First-principles data

crystal & space group & system & theory & remark & EA [eV] \\
\hline
(110) ordered PbSe0.8Te0.2 surface & C2/m & 8.2 Å thick & DFT (PBEsol) & - & 3.75 \\
(010) NaSc2AgO4 surface & C2/m & 4.8 Å thick & DFT (PBEsol) & - & 2.29 \\
(010) β-platinum diiodide surface & - & 12.8 Å thick & HSE06@PBE & - & 5.02 \\
(11-20) Cd3S2Se surface & P3m1 & 8.5 Å thick & DFT (r2SCAN) & - & 4.23 \\
(11-20) wurtzite aluminium phosphide surface & - & 15.5 Å thick & hybrid DFT (HSE06) & - & 3.54 \\
β-gallium(II) sulfide & - & 2D sheet, 1L nanosheet & DFT-LDA & - & 3.94 \\
yttrium(III) chloride (YCl3) & C2/m & 2D sheet, 1L nanosheet & DFT-LDA & - & 3.83 \\
InGaS2 & R3m & sheet, 4 layers & DFT-LDA & doubtful & 5.66 \\